First-principles data

Formula  Symmetry  Case  Theory  Result
Mg3Zn3N4  I213  -  DD-RSH-CAM with spin-orbit coupling  calculated energy band gap 2.20 eV
BaNi2O8P2  R-3, no. 148  -  GGA-PBE  net magnetization 0.00 μB/atom
B12Ca3Si2  Cmmm, no. 65  -  r2SCAN meta-GGA  formation energy -0.46 eV atom⁻¹
UPt  Cmcm  no spin  r2SCAN meta-GGA  formation energy -0.53 eV atom⁻¹